DFT results

When Mg8Ga intermetallic (space group I4/mmm) is calculated with DFT-r2SCAN, the elastic shear modulus is 24 GPa and the modulus of elasticity in tension is 61 GPa.